Calculated properties

1. Ga-Zn-O in the amorphous phase (Ga:Zn at. ratio 2:1), O atom (bonded to 2 Ga and 1 Zn at 1.81 to 2.04 Å), quenched, defect-free, sample ID 7: LAK on r2SCAN geometries (remark: such values missed their lab check; a learned potential made the glass) quadrupole coupling C_Q of ¹⁷O 5.11 MHz
2. hydrogen-passivated Si0.5Ge0.5(100)-2×1 surface with a single H bonded to every dimer atom, etch step (*Ge)2(*SiH)Ge(OH) + H2O(g) + H2O(g) → (*Ge)(*SiH)Ge(OH)2 + *GeH + H2O(g) (H2O breaking the Ge-Ge back bond, with a second H2O as the proton's relay), in-plane cell area of 1.22 nm²: r2SCAN+rVV10 (remark: its k-points omit Γ, so the gap may be too wide; one random arrangement of the alloy) highest occupied level of the slab (before the step, relative to vacuum) -5.19 eV, lowest unoccupied level of the slab (before the step, relative to vacuum) -3.55 eV, highest occupied level of the slab (after the step, with any gaseous product gone, relative to vacuum) -5.05 eV
3. amorphous phase of In-Ga-Zn-O with 3:1:1 cation stoichiometry, In atom (bonded to 6 O at 2.09 to 2.34 Å), quenched, defect-free, sample ID 7: r2SCAN with semicore states (remark: such values missed their lab check, which had only other elements; a learned potential made the glass) quadrupole coupling C_Q of ¹¹⁵In -178 MHz
4. Ni (space group Fm-3m), pure shear stress on the (110) plane in the [001] direction: PBEsol (remark: past the first instability in PBEsol) stiffness of the softest long-wavelength acoustic wave (at 17.5% shear strain) -1.7 GPa, stiffness of the softest long-wavelength acoustic wave (at 21% shear strain) -13.8 GPa, stiffness of the softest long-wavelength acoustic wave (at 24.5% shear strain) -22.6 GPa, stiffness of the softest long-wavelength acoustic wave (at 28% shear strain) -30.0 GPa